Task: estimate the MACE-MPA-0+D3(BJ) (machine-learned potential) result for BaSrTe2O8 in R-3.
Answer: elastic constant C44 32.93 GPa, Poisson's ratio (Hill average) 0.323, longitudinal speed of sound in a polycrystal 3.752 km/s, transverse speed of sound in a polycrystal 1.918 km/s and elastic Debye temperature 248.1 K

Task: estimate the MACE-MPA-0 (machine-learned potential) result for Au2AgSi in R-3m (remark: doubtful: it relaxed to a cell whose proportions differ from the given one's by over 8%).
Answer: elastic constant C44 41.80 GPa, Poisson's ratio (Hill average) 0.401, longitudinal speed of sound in a polycrystal 2.820 km/s, transverse speed of sound in a polycrystal 1.146 km/s and elastic Debye temperature 147.5 K

Task: estimate the PET-OMat-S (machine-learned potential) result for tetragonal Ca1 Co2 Zr2 in I4/mmm.
Answer: elastic constant C44 27.81 GPa, Poisson's ratio (Hill average) 0.340, longitudinal speed of sound in a polycrystal 4.742 km/s, transverse speed of sound in a polycrystal 2.334 km/s and elastic Debye temperature 286.7 K

Task: estimate the PBEsol result for tetragonal Cu1 Ga1 Hg2 S4 in I4̄.
Answer: elastic constant C44 34.19 GPa, Poisson's ratio (Hill average) 0.349, longitudinal speed of sound in a polycrystal 4.038 km/s, transverse speed of sound in a polycrystal 1.946 km/s and elastic Debye temperature 234.2 K

Task: estimate the PET-OMat-S (machine-learned potential) result for tetragonal Ag2 Cl4 Zn1 in I4̄2m.
Answer: elastic constant C44 7.15 GPa, Poisson's ratio (Hill average) 0.369, longitudinal speed of sound in a polycrystal 2.375 km/s, transverse speed of sound in a polycrystal 1.082 km/s and elastic Debye temperature 118.1 K

Task: estimate the PET-MAD-S 1.6 (machine-learned potential) result for tetragonal Sb1 Si1 Ti1 in P4/nmm.
Answer: elastic constant C44 99.51 GPa, Poisson's ratio (Hill average) 0.185, longitudinal speed of sound in a polycrystal 5.888 km/s, transverse speed of sound in a polycrystal 3.660 km/s and elastic Debye temperature 459.2 K

Task: estimate the SevenNet-l3i5 (machine-learned potential) result for tetragonal Ca1 N1 Zn1 in P4₂/mmc.
Answer: elastic constant C44 31.49 GPa, Poisson's ratio (Hill average) 0.295, longitudinal speed of sound in a polycrystal 5.567 km/s, transverse speed of sound in a polycrystal 3.004 km/s and elastic Debye temperature 393.6 K

Q: What does PET-OMat-S (machine-learned potential) give for tetragonal La1 P1 Pd5 in P4/mmm?
A: The elastic constant C44 is 27.27 GPa, the Poisson's ratio (Hill average) is 0.367, the longitudinal speed of sound in a polycrystal is 4.187 km/s, the transverse speed of sound in a polycrystal is 1.921 km/s and the elastic Debye temperature is 248.2 K.

Q: What does PET-OMat-S+D3(BJ) (machine-learned potential) give for trigonal Cl2 S1 Sr2 in P3̄m1?
A: The elastic constant C44 is 21.64 GPa and the Poisson's ratio (Hill average) is 0.279.

Task: estimate the MACE-MPA-0 (machine-learned potential) result for tetragonal As1 In3 P2 in I4̄m2.
Answer: elastic constant C44 35.62 GPa, Poisson's ratio (Hill average) 0.320, Vickers hardness (empirical estimate) 3.948 GPa, longitudinal speed of sound in a polycrystal 4.524 km/s, transverse speed of sound in a polycrystal 2.328 km/s and elastic Debye temperature 256.8 K

Task: estimate the PET-OMat-S (machine-learned potential) result for trigonal Cd3 Mg3 S2 Se4 in P3m1.
Answer: elastic constant C44 14.57 GPa, Poisson's ratio (Hill average) 0.347, longitudinal speed of sound in a polycrystal 4.121 km/s, transverse speed of sound in a polycrystal 1.996 km/s and elastic Debye temperature 222.2 K

Task: estimate the EAM (force field) result for rhombohedral Pd3 Pt5 in R3̄m.
Answer: elastic constant C44 57.43 GPa, Poisson's ratio (Hill average) 0.392, longitudinal speed of sound in a polycrystal 4.486 km/s, transverse speed of sound in a polycrystal 1.895 km/s and elastic Debye temperature 259.7 K

Task: estimate the MACE-MPA-0 (machine-learned potential) result for hexagonal Au1 O2 Rh1 in P6₃/mmc.
Answer: elastic constant C44 38.82 GPa, Poisson's ratio (Hill average) 0.356, longitudinal speed of sound in a polycrystal 4.376 km/s, transverse speed of sound in a polycrystal 2.070 km/s and elastic Debye temperature 294.2 K

Q: What does PBEsol give for rhombohedral Hg4 Mg1 S5 in R3m?
A: The elastic constant C44 is 13.85 GPa, the Poisson's ratio (Hill average) is 0.377, the longitudinal speed of sound in a polycrystal is 3.492 km/s, the transverse speed of sound in a polycrystal is 1.552 km/s and the elastic Debye temperature is 178.9 K.

Q: What does SevenNet-0 (machine-learned potential) give for ZnTiPt6 in P4/mmm?
A: The elastic constant C44 is 53.74 GPa, the Poisson's ratio (Hill average) is 0.397, the longitudinal speed of sound in a polycrystal is 3.957 km/s, the transverse speed of sound in a polycrystal is 1.639 km/s and the elastic Debye temperature is 222.0 K.

Task: estimate the PET-OMat-S (machine-learned potential) result for tetragonal Al5 Rh1 Ru4 in P4/mmm.
Answer: elastic constant C44 117.8 GPa, Poisson's ratio (Hill average) 0.280, longitudinal speed of sound in a polycrystal 6.442 km/s, transverse speed of sound in a polycrystal 3.562 km/s and elastic Debye temperature 495.6 K